compound & space group & system & theory & remark & conduction band minimum below the vacuum level [eV] \\
\hline
(010)-oriented Pb$_{3}$Zn$_{2}$S$_{2}$Te$_{3}$ surface & Cm & 8.2 Å thick & BEEF-vdW & - & 4.06 \\
CsNa2CuS2 & I4/mmm & (100) surface, 9.9 Å film & DFT (r2SCAN) & - & 1.74 \\
SnZnS$_{2}$ & Cm & free-standing 2D crystal, 2L & HSE06+D3 & doubtful & 3.91 \\
(010)-oriented SmOF surface & Pnma & 3.7 Å thick & DFT (PBEsol) & - & 5.03 \\
(11$\bar{2}$0)-oriented delafossite ScAgO$_{2}$ surface & - & 6.4 Å thick & r²SCAN+D3(BJ) & - & 2.43 \\
(11$\bar{2}$0)-oriented CsAgSnCl$_{6}$ surface & P312 & 13.6 Å thick & HSEsol & - & 4.45 \\
ordered Hg$_{0.5}$Zn$_{0.5}$Se & - & thin (100)-oriented layer, t$_{film}$ ≈ 11 Å, surface ∥ parent {10-10}_hex, S replacing the outermost Se & PBEsol+D3(BJ) & - & 4.36 \\
(100)-oriented Y$_{2}$Sc$_{3}$GaN$_{6}$ surface & C2/m & 13.7 Å thick & vdW-DF2 & - & 3.00 \\
Ta2Cr2O11 & R-3m & sheet, 1 layer & HSE06+D3 & - & 6.18 \\
(10$\bar{1}$0)-oriented Rb$_{2}$AuCl surface & R$\bar{3}$m & 5.4 Å thick & hybrid DFT (HSE06) & - & 1.63 \\
In2SeS & - & neutral Se vacancy in a sheet, 32-atom cell & r²SCAN+D3(BJ)-ATM & doubtful & 4.50 \\
KCaSbI6 & P312 & (11-20) surface, 3.9 Å film & AM05 & - & 4.03 \\
BeHgS2 & Pna21 & (100) surface, 16.0 Å film & hybrid DFT (HSE06) & - & 3.89 \\
(110)-oriented KSrBr$_{3}$ surface & Cmcm & 12.6 Å thick & HISS+SOC & - & 2.13 \\
(100)-oriented Rb$_{2}$NiBr$_{5}$ surface & I4mm & 7.4 Å thick & DFT (PBEsol) & - & 5.43 \\
(100)-oriented KLiCrO$_{4}$ surface & I$\bar{4}$ & 5.5 Å thick & DFT (r2SCAN) & - & 2.59 \\